Computed values

bare Co(0001) surface, HfCl4 adsorbed on a full inhibitor layer of acetic acid (bound by AcOH → C2H3O2* + ½ H2; 6.8 per nm²), less one molecule per cell,, slab cell with a surface area of 1.47 nm² / rev-vdW-DF2//r2SCAN+rVV10 (remark: not checked against measurements; the inhibitors move aside, over an unknown barrier) / molecular adsorption energy, E(surface + molecule) − E(surface) − E(molecule) -2.18 eV
amorphous multicomponent oxide with In, Ga and Zn cations in a mole ratio of 1:1:4, O atom (bonded to 4 Zn at 1.94 to 2.27 Å), quenched, defect-free, sample ID 3 / r2SCAN with semicore states (remark: such values missed their lab check; a learned potential made the glass; the sign means little, as η is near 1) / ¹⁷O quadrupolar coupling constant C_Q 2.34 MHz
6R-CaSi2 (R-3m), averaged over orientations, single crystal with fully diffuse surfaces / RPBE + a Boltzmann size-effect model (remark: not checked against measurements; its bulk resistivity comes from a calculation that missed its lab check) / ρ(295 K) of a square wire, w = h = 5 nm 137 micro-ohm cm / ρ(295 K) of a square wire, w = h = 10 nm 83.2 micro-ohm cm / ρ(295 K) of a square wire, w = h = 20 nm 55.7 micro-ohm cm / ρ(295 K) of a square wire, w = h = 50 nm 39.3 micro-ohm cm
amorphous multicomponent oxide with In, Ga and Zn cations in a mole ratio of 3:1:2, O atom (bonded to 1 In and 3 Zn; 3.78 Å from the defect) at an O vacancy (charge 0; the missing O was bonded to 2 In and 1 Ga; nearest metals In at 1.7 Å, In at 2.3 Å, Ga at 2.4 Å, Ga at 3.1 Å and Zn at 3.5 Å) / r2SCAN (remark: not checked against measurements; a learned potential made the glass; it may ionize in a larger cell; with the core hole its sign may differ) / initial-state chemical shift of the O 1s binding energy from its mean in the defect-free film 0.01 eV / initial-state contribution to the O 1s binding energy shift, referenced to the same atom with no defect present 0.03 eV
cubic titanium(III) nitride (TiN) (Fm-3m), [011] step on the (100) surface, (7 -1 1) vicinal model, 10.4 Å terrace width, non-reconstructed one-layer step, energetically preferred edge termination in PBEsol halfway between the chemical potential limits, 3-coordinate N as its lowest-coordinated atom, nitrogen surplus of 0.5 atoms per edge repeat referenced to crystal and terraces / r2SCAN+rVV10 on rescaled PBEsol geometries (remark: this method missed its lab check) / E_step per period (μ halfway between the pure-element limits) 833 meV / E_step per unit length (μ midway between the pure-element limits) 278.2 meV/Å / titanium-rich step-edge formation energy per repeat (μ_Ti at its pure-element value) 1856 meV / nitrogen-rich step-edge formation energy per repeat (μ_N at its pure-element value) -190 meV
orthorhombic Pd3Pb2As (Cmc21), DFT structure at the r2SCAN level, a axis longest and c shortest / PBEsol / resistivity–mean free path product for transport along a, constant-λ approximation 27.5 ×10⁻¹⁶ Ω m² / resistivity–mean free path product for transport along b, constant-λ approximation 22.5 ×10⁻¹⁶ Ω m² / product of bulk resistivity and electron mean free path for current along c, with constant mean free path 22.9 ×10⁻¹⁶ Ω m² / resistivity-mean free path product ρλ in the constant-λ approximation (from the orientationally averaged conductivity) 24.1 ×10⁻¹⁶ Ω m²
gas-phase reaction SiH3OH → SiHOH + H2 / transition-state theory on r2SCAN-D4//PBE0-D3(BJ) with Lindemann falloff (remark: the same calculation in ωB97M-V missed its lab check on main-group rates) / log10(k_uni/s⁻¹) at 300 °C, 100 Pa N2 buffer gas -9.7
4H-SiC (P63mc) with Ga on 6.25% of the C sites (3.0×10²¹ cm⁻³), periodic array of neutral dopants, site beside 4 Si (hexagonal), at the undoped r2SCAN lattice, site symmetry 3m, no spin-orbit coupling / TASK on r2SCAN geometries (remark: not checked against measurements; another form is close in energy, and other methods may prefer it; one dopant per cell can't show mixed charge states) / host-band free-carrier density normalised to the dopant density 0.00